Calculated properties

[PET-MAD-S 1.6 (machine-learned potential)] RuGe₂ [Cmce], +2% biaxial strain in the (001) plane: E_strained − E_unstrained = 6.417 meV/atom, avg. in-plane stress (+ = tension) = 3.227 GPa
[SevenNet-0 (machine-learned potential)] Y2TaNbO8 [P2], -1.5% uniaxial strain along [010]: E_strained − E_unstrained = 1.062 meV/atom, uniaxial stress (+ tensile, − compressive) = -1.813 GPa
[MACE-MPA-0 (machine-learned potential)] RhCo [P6̄m2], +1% biaxial strain in the (11-20) plane: E_strained − E_unstrained = 3.400 meV/atom, avg. in-plane stress (+ = tension) = 4.176 GPa
[r2SCAN+D3(BJ)] WReS₄ [Cm], +3% biaxial strain in the (100) plane: E_strained − E_unstrained = 15.56 meV/atom, avg. in-plane stress (+ = tension) = 4.499 GPa
[DFT-PBEsol] GeSSe, two-dimensional crystal, +1.6% biaxial strain in its plane: E_strained − E_unstrained = 4.235 meV/atom
[DFT-PBEsol] indium(II) sulfide (InS) [I4/mcm], +2.25% uniaxial strain along [110], other dimensions held: E_strained − E_unstrained = 1.532 meV/atom, uniaxial stress (+ tensile, − compressive) = 0.941 GPa
[DFT-PBEsol] GeSi₂N₄ [Imma], +2.4% uniaxial strain along [100]: E_strained − E_unstrained = 8.082 meV/atom, uniaxial stress (+ tensile, − compressive) = 12.17 GPa
[SevenNet-l3i5 (machine-learned potential)] TiNb₂CN₂ [P3m1], +2.4% uniaxial strain along [11-20]: E_strained − E_unstrained = 5.040 meV/atom, uniaxial stress (+ tensile, − compressive) = 6.215 GPa
[PET-OMAD-S+D3(BJ) (machine-learned potential)] WMo₂Si₆ [C222], -2.4% uniaxial strain along [001], other dimensions held: E_strained − E_unstrained = 9.966 meV/atom, uniaxial stress (+ tensile, − compressive) = -10.81 GPa
[DFT-PBEsol] tetragonal AIS, +1% biaxial strain in the (110) plane: E_strained − E_unstrained = 1.129 meV/atom, avg. in-plane stress (+ = tension) = 0.881 GPa
[MACE-MPA-0 (machine-learned potential)] Ca₂SnSb [Amm2], +2.4% biaxial strain in the (010) plane, other dimensions held: E_strained − E_unstrained = 8.254 meV/atom, avg. in-plane stress (+ = tension) = 1.710 GPa
[GFN1-xTB (tight binding)] ordered GaP₀.₇₅Sb₀.₂₅ [Amm2], +0.5% uniaxial strain along [100]: E_strained − E_unstrained = 0.169 meV/atom, uniaxial stress (+ tensile, − compressive) = 0.451 GPa
[MACE-MPA-0 (machine-learned potential)] rock-salt titanium monocarbide, +2% uniaxial strain along [001]: E_strained − E_unstrained = 6.684 meV/atom, uniaxial stress (+ tensile, − compressive) = 10.20 GPa
[PET-MAD-S 1.6 (machine-learned potential)] tantalum(V) oxide (Ta₂O₅) [Cmmm], +2.4% biaxial strain in the (010) plane: E_strained − E_unstrained = 23.68 meV/atom, avg. in-plane stress (+ = tension) = 10.90 GPa
[DFT-PBEsol] YNbO4 [I-4m2], +2.4% biaxial strain in the (100) plane, other dimensions held: E_strained − E_unstrained = 17.58 meV/atom, avg. in-plane stress (+ = tension) = 7.953 GPa
[DFT-r2SCAN] PbZrBr₆, two-dimensional crystal, -1.5% biaxial strain in its plane: E_strained − E_unstrained = 1.689 meV/atom, mean in-plane 2D stress (positive = tensile) = -0.281 N/m
[revPBE] ordered W₀.₅Mo₀.₅S₂, two-dimensional crystal, +1.6% uniaxial strain along a shortest lattice vector: E_strained − E_unstrained = 2.680 meV/atom, uniaxial stress (tension positive) = 1.900 N/m
[DFT-PBE] MgCdSiGeO₆ [R3], +2.25% biaxial strain in the (0001) plane, other dimensions held: E_strained − E_unstrained = 14.31 meV/atom, avg. in-plane stress (+ = tension) = 9.766 GPa
[DFT-PBEsol] SiGe3C4 [P-43m], -3% biaxial strain in the (111) plane: E_strained − E_unstrained = 35.52 meV/atom, avg. in-plane stress (+ = tension) = -17.34 GPa
[rigid-ion Morse (force field)] BaSrZr₂O₆ [P4/mmm], +1.5% biaxial strain in the (001) plane: E_strained − E_unstrained = 8.337 meV/atom, avg. in-plane stress (+ = tension) = 5.873 GPa
[DFT-PBEsol] LuAgV₄O₁₂ [P1̄], +1% biaxial strain in the (001) plane, other dimensions held: E_strained − E_unstrained = 1.181 meV/atom, avg. in-plane stress (+ = tension) = 1.349 GPa
[DFT-r2SCAN] ordered Sn₀.₂₅Si₀.₆₂₅Ge₀.₁₂₅ [P3m1], -0.5% uniaxial strain along [11-20]: E_strained − E_unstrained = 0.265 meV/atom, uniaxial stress (+ tensile, − compressive) = -0.636 GPa
[DFT-PBE] Mg₂HgSeTe₂ [I4̄m2], +3.6% biaxial strain in the (001) plane, other dimensions held: E_strained − E_unstrained = 20.03 meV/atom, avg. in-plane stress (+ = tension) = 2.578 GPa
[PET-OMat-S (machine-learned potential)] ordered In₀.₅Al₀.₅Sb [R3m], +6.75% shear strain between [1-100] and [0001]: E_strained − E_unstrained = 8.719 meV/atom, shear component of the stress tensor = 1.238 GPa